(Zn, Mo)-codoped AlN in the rocksalt structure (12.5% and 4.17% of cation sites, respectively), stress-free, one quasi-random Al40Zn6Mo2N48 cell
functional: r2SCAN meta-GGA
remark: not checked against measurements
cell length a: 4.098 Å

wurtzite Al₀.₇₅Sc₀.₂₅N alloyed with Ga at 8.33% of the cation sites, stress-free, one quasi-random Al32Sc12Ga4N48 cell
functional: DFT (PBEsol)
cell length a: 3.229 Å
lattice parameter c: 5.022 Å

wurtzite Al₀.₇₅Sc₀.₂₅N alloyed with Ga at 33.3% of the cation sites, stress-free, one quasi-random Al20Ga16Sc12N48 cell
functional: DFT (PBEsol)
cell length a: 3.241 Å
lattice parameter c: 5.098 Å

rock salt AlN with Mg on 2.08% of the cation sites and O on 2.08% of the anion sites, stress-free, one quasi-random Al47MgN47O cell
functional: DFT-LDA
remark: not checked against measurements
cell length a: 4.015 Å